Computed values

Crystal & Symmetry & Functional & Result \\
\hline
cesium rubidium iridium fluoride (CsRb2IrF6) & Pmmn, No. 59 & DFT (r2SCAN) & average partial charge on cesium by Bader partitioning 0.93 e; average partial charge on rubidium by Bader partitioning 0.91 e; average partial charge on iridium by Bader partitioning 1.68 e; average partial charge on fluorine by Bader partitioning -0.74 e \\
RbC4O2N2H3S & C2/m & r²SCAN shifted to the HSE06 gap & index of refraction at 23° to the a-axis for a wavelength of 589 nm 1.55; refractive index n along [010] at λ = 589 nm 1.97; refractive index (589 nm, 13° from c) 2.01 \\
TaReSi & Ima2 & DFT (r2SCAN) & R at λ = 450 nm 52 %; R at λ = 550 nm 56 %; R at λ = 633 nm 53 %; R at λ = 650 nm 53 % \\
Ca-Au-In-Al compound Ca2Au2InAl3 & Cm, No. 8 & DFT (r2SCAN) & imaginary part of the interband dielectric function at 0.5 eV 35; imaginary part of the interband dielectric function at 0.75 eV 29; imaginary part of the interband dielectric function at 1 eV 19; imaginary part of the interband dielectric function at 1.25 eV 18; imaginary part of the interband dielectric function at 1.5 eV 19; imaginary part of the interband dielectric function at 2 eV 22 \\
SrO & P63/mmc & DFT (r2SCAN) & stiffness matrix element C11 156 GPa; stiffness matrix element C12 68.1 GPa; stiffness matrix element C13 32.3 GPa; stiffness matrix element C33 239 GPa; stiffness matrix element C44 38.1 GPa \\
potassium promethium thorium selenide (K3Pm3ThSe8) & R-3m, No. 166 & r²SCAN+rVV10 & E_f -2.02 eV per atom \\
Al3Ca6Si8N18 & P1, No. 1 & DFT (r2SCAN) & total magnetic moment per atom 0.03 μ_B/atom \\
CuK2Cl2F2 & Cmce, No. 64 & r²SCAN+U & K 3p orbital occupancy per atom 6.0; centre of gravity of the occupied K 3p states with respect to the top of the valence band -10.97 eV; Cu 3d orbital occupancy per atom 9.2; centre of gravity of the occupied Cu 3d states with respect to the top of the valence band -3.04 eV; Cl 3p orbital occupancy per atom 5.7; centre of gravity of the occupied Cl 3p states with respect to the top of the valence band -1.08 eV \\
vanadium molybdenum phosphide (VMoP2) & Pmc2_1, No. 26 & DFT (r2SCAN) & shortest V–P distance 2.37 Å; shortest Mo–P distance 2.41 Å \\
Ag8TiS6 & Pmn21 & DFT (r2SCAN) & E_f -0.40 eV per atom \\
LaPTe & P2_1/m, No. 11 & r²SCAN+rVV10 & lanthanum 5d density of states at the Fermi energy per eV per lanthanum atom 0.10; lanthanum 4f density of states at the Fermi energy per eV per lanthanum atom 0.054; phosphorus 3p density of states at the Fermi energy per eV per phosphorus atom 0.24; tellurium 5s density of states at the Fermi energy per eV per tellurium atom 0.004; tellurium 5p density of states at the Fermi energy per eV per tellurium atom 0.34 \\
AgAsSe2 & R-3m, No. 166 & DFT (r2SCAN) & Pugh's ductility index (B/G) 2.72; longitudinal sound velocity vL 4.01 km s⁻¹; sound velocity vT (shear mode) 2.00 km s⁻¹; mean sound velocity vm 2.24 km s⁻¹; θ_Debye 240 K; theoretical minimum κL 0.58 W m-1 K-1 \\
Nb-Fe-Sn compound NbFe4Sn & F-43m, No. 216 & DFT (r2SCAN) & absorption cross section per particle volume (C_abs/V) for a small sphere immersed in water, 400 to 700 nm 12 μm²/μm³; absorption cross section per particle volume (C_abs/V) for a small sphere immersed in water, 700 to 1350 nm 3.5 μm²/μm³ \\
thortveitite-type In2Ge2O7 & C2/m & DFT (r2SCAN) & stiffness matrix element C46 5.0 GPa \\
C6H14Cl2CuN6O4 & P2_1/c, No. 14 & r²SCAN+rVV10 & Cu 3d orbital occupancy per atom 9.3; centre of gravity of the occupied Cu 3d states with respect to the top of the valence band -2.17 eV; C 2p orbital occupancy per atom 2.1; centre of gravity of the occupied C 2p states with respect to the top of the valence band -6.47 eV; O 2p orbital occupancy per atom 4.7; centre of gravity of the occupied O 2p states with respect to the top of the valence band -3.82 eV \\
scandium titanium antimonide (Sc3TiSb4) & Cmmm, No. 65 & DFT (r2SCAN) & electronic density of states N(EF) with SO coupling 0.27 per eV per atom \\